DFT results

aqueous species PbF4(H2O)²⁻, square pyramidal, singlet
functional: ωB97M-V/SMD//B3LYP-D4 with 12 explicit outer waters
summed IAO partial charge of the outer waters: -0.53 e

[SiF(OH)4]- (solvent: water), trigonal bipyramidal, singlet
functional: ωB97M-V/SMD//B3LYP-D4 with 12 explicit outer waters
summed IAO partial charge of the outer waters: -0.16 e

[Ce(C2H4NO2)(H2O)7]²⁺ complex in water, tricapped trigonal prismatic, doublet, ligand bound by 2 carboxyl O; ligand, in any protonation state: glycinate
functional: ωB97M-V/SMD//B3LYP-D4 with 12 explicit outer waters
summed IAO partial charge of the outer waters: 0.37 e

[Hg(C5H7O2)(H2O)2]⁺ dissolved in water, T-shaped, singlet, ligand bound by 1 C; ligand, in any protonation state: acetylacetonate
functional: ωB97M-V/SMD//B3LYP-D4 with 12 explicit outer waters
summed IAO partial charge of the outer waters: 0.10 e